## Cr5Si3B in P63/mcm, No. 193, (10-10) slab, Si termination above Cr
r²SCAN results
surface formation energy: 2.3 J m-2

## BaMg3(CO3)4 in R32, interstitial H
DD-RSH-CAM results
transition level ε(+1/-1) measured from the VBM: 5.64 eV
transition level ε(+1/-1) measured down from the CBM: 4.17 eV

## SrZrP2 in R-3m, (0001) surface, ending in half a plane of Sr over P
r²SCAN results
half the trace of the surface stress tensor (tensile positive): 0.3 N/m

## La2PdGa10 in I4/mmm, No. 139, (001) slab, a half-occupied layer of La termination above Ga
r²SCAN results
averaged surface energy E_surf: 1.13 J m-2
azimuthally averaged mean surface stress (tensile > 0): 1.8 N/m

## lonsdaleite Ge, (10-11) slab, a half-occupied layer of Ge termination above Ge and Ge and, on the other side, a half-occupied layer of Ge termination above Ge
r²SCAN results
averaged surface energy E_surf: 1.25 J m-2
azimuthally averaged mean surface stress (tensile > 0): 0.6 N/m
lab value: Ge (Fd-3m): surface energy = 1.06 J/m² ({111} implied)

## magnesite (MgCO3), Mg vacancy (V(Mg))
r²SCAN with HSE06 band edges results
remark: further charges may be stable
transition level ε(-1/-2) measured from the VBM: 2.75 eV
transition level ε(-1/-2) measured down from the CBM: 4.41 eV

## Ba2GeP2 in P21/c, No. 14, Ge vacancy (V(Ge)), growth conditions giving the lowest defect formation energy
r²SCAN+rVV10 with HSE06 band edges results
defect formation energy of the +2 charge state for EF at the valence band edge: 0.11 eV
defect formation energy of the +1 charge state for EF at the valence band edge: 0.58 eV
defect formation energy of the 0 charge state for EF at the valence band edge: 1.11 eV
defect formation energy of the -1 charge state for EF at the valence band edge: 1.90 eV
defect formation energy of the -2 charge state for EF at the valence band edge: 3.03 eV
defect formation energy of the -3 charge state for EF at the valence band edge: 4.11 eV

## double perovskite La2MgGeO6, Mg vacancy (V(Mg))
r²SCAN with HSE06 band edges results
remark: further charges may be stable
transition level ε(+4/+2) measured from the VBM: 0.52 eV
transition level ε(+4/+2) measured down from the CBM: 5.47 eV
transition level ε(+2/-2) measured from the VBM: 1.05 eV
transition level ε(+2/-2) measured down from the CBM: 4.94 eV

## (BixRu1−x)2Te3 (x = 0.875) in R-3m, No. 166, disordered solid solution
r²SCAN+rVV10 results
atomic volume: 33 Å^3/atom

## ZnPt3O6 in Cmmm, No. 65, substitutional S impurity at the O site (S(O)), 8p position, fractional coordinates 0.21, 0.37, 0, host decomposition products as atomic reservoirs
r²SCAN with HSE06 band edges results
defect formation energy of the 0 charge state for EF at the valence band edge: 3.69 eV

## CsSmS2 in R-3m, No. 166, (10-11) slab, a half-occupied layer of Cs termination above S, from the bulk band edges
r²SCAN+rVV10 results
remark: 4f levels left out
conduction band minimum below the vacuum level: 1.9 eV

## Ag3CrF7 in Cm, No. 8, (001) slab, F termination above 2 Ag
r²SCAN results
workfunction: 6.0 eV